When the reaction [C2H5O]* + Mo(cht)(CO)3 → [C2H5O]Mo(cht)(CO)2* + CO (Mo(cht)(CO)3 = tricarbonyl(cycloheptatriene)molybdenum) at a full inhibitor layer of ethanol (bound by EtOH → C2H5O* + ½ H2; 6.7 per nm²) on bare W(110) (1.48 nm² cell, gas at 10 Pa) is calculated with transition-state theory on rev-vdW-DF2//r2SCAN+rVV10 (remark: not checked against measurements; from a constrained structure, not a true saddle; the final products' energy is unknown; with estimated vibrations), the log10(net TOF / s⁻¹) at 150 °C, without competing reactions is -55.1, the log10(net TOF / s⁻¹) at 250 °C, without competing reactions is -45.4 and the log10(net TOF / s⁻¹) at 350 °C, without competing reactions is -38.9.

We ran transition-state theory on r2SCAN+rVV10 on the reaction C6H15Si* + H2O → C6H16OSi + H* at a full inhibitor layer of butyl(dimethylamino)dimethylsilane (bound by SiMe2(nBu)(NMe2) + H* → SiC6H15* + C2H7N; 2.5 per nm²) on amorphous HfO2 with 6.7 OH per 100 Å² of surface (supercell area 1.19 nm², p_gas = 10 Pa) (remark: this method missed its lab check on layers' densities and losses; one patch of a glass that a learned potential made; the saddle may be that of another motion; with estimated vibrations) and found that its log10 of the first-order pre-exponential factor for reaction of the adsorbed species in s⁻¹ at 250 °C is 13.1 and its log10 of the forward rate constant from the adsorbed state (s⁻¹) at 250 °C is 1.3.

When the reaction O-H* + Ru(EtCp)2 → O-Ru(EtCp)* + EtCpH (Ru(EtCp)2 = bis(ethylcyclopentadienyl)ruthenium) at a full inhibitor layer of 2,2,6,6-tetramethyl-3,5-heptanedione (enol) (bound by Hthd + OH* → C11H19O2* + H2O; 1.4 per nm²), less one molecule per cell, on amorphous SiO2 with 4.1 OH per 100 Å² of surface (supercell area 1.45 nm², p_gas = 10 Pa) is calculated with transition-state theory on r2SCAN+rVV10 (remark: not checked against measurements; one patch of a glass that a learned potential made; the slab has a lower form; with estimated vibrations), the log10 of the rate coefficient for desorption of the gaseous product in s⁻¹ at 250 °C is -1.6.

We ran r2SCAN+rVV10 on the reaction HfCp(NMe2)3 → Hf(C5H5)(NMe2)2* + NMe2* (HfCp(NMe2)3 = (cyclopentadienyl)tris(dimethylamido)hafnium) at a full inhibitor layer of benzenethiol (bound by PhSH → C6H5S* + ½ H2; 1.9 per nm²) on bare Ru(0001) surface (1.57 nm² periodic slab model) (remark: the inhibitors move aside, over an unknown barrier) and found that its transition-state Hf–N distance (reacting atoms) is 3.36 Å and its transition-state N–Ru distance (reacting atoms) is 2.13 Å.

When the reaction HfI4 → HfI3* + I* at a full inhibitor layer of acetic acid (bound by AcOH → C2H3O2* + ½ H2; 6.7 per nm²), less one molecule per cell, on bare Cu(111) surface (supercell area 1.48 nm², p_gas = 10 Pa) is calculated with transition-state theory on optB88-vdW//r2SCAN+rVV10 (remark: not checked against measurements; from a constrained structure, not a true saddle; the inhibitors move aside, over an unknown barrier; the top may be a constrained point on the way into the layer; with estimated vibrations), the log10 of the forward rate constant from the adsorbed state (s⁻¹) at 250 °C is 5.0, the lg(k_rev/s⁻¹), T = 250 °C is -12.1 and the log10 γ (γ = reaction probability per collision) at 250 °C is -5.8.

We ran transition-state theory on rev-vdW-DF2//r2SCAN+rVV10 on the reaction MoOCl4 → MoCl4* + O* (in which further bonds part too) on TiN(111) slab with F adatoms filling all the positions that would continue the N sublattice (supercell area 0.93 nm², p_gas = 10 Pa) (remark: this method missed its lab check on sticking probabilities; a structure isn't fully relaxed; its electronic state is in doubt; other bonds change too; the path was followed in a higher electronic state; the saddle may be that of another motion) and found that its lg(k_rev/s⁻¹), T = 250 °C is -3.6 and its log10 γ (γ = reaction probability per collision) at 250 °C is -5.0.